Simulation summary

According to DFT (r2SCAN), Zr4CuC2N (R-3m) has a theoretical band gap of 0.00 eV.
At the DFT (r2SCAN) level, La2Pd5Ge2 (R-3m) shows a bulk elastic modulus of 118 GPa.
According to hybrid DFT (HSE06), lanthanum sulfide (La10S19) (P4_2/n) has a theoretical band gap of 1.37 eV.
According to the study of adsorption in HSE06+D4 (starting from r²SCAN's structures), the (201) surface of calcium cadmium oxide (Ca3CdO4) (Cmmm) has a H adsorption energy (HSE06+D4) of 0.63 eV.
According to DFT (r2SCAN), Ti3SnO (Cmcm) has a degree of elongation of the equilibrium particle shape of 1.17, a flatness of the equilibrium crystal shape of 1.14, a proportion of the equilibrium particle surface occupied by the dominant facet type of 52 %, a mean specific surface energy of the Wulff polyhedron of 1.352 J/m2, a formation energy of a 5 nm nanoparticle of -1.141 eV/atom and an equilibrium morphology sphericity of 0.90.
According to the study of a defect (r²SCAN+rVV10, along one configuration coordinate), Rh substituting for Sn (RhSn) in ordered Mg0.5Zn0.5SnAs2 (I-4) has a full width at half height of the defect luminescence band at 300 K of 0.21 eV and a defect Huang-Rhys factor S of 8.2.
According to r²SCAN+rVV10, the Sr-Cu-Zn compound SrCu4Zn8 (I4/mmm) has a formation enthalpy of -0.14 eV/atom.
According to DFT (r2SCAN), the Ba-Ag-Pb compound BaAgPb4 (Cmcm) has a formation enthalpy of -0.29 eV/atom.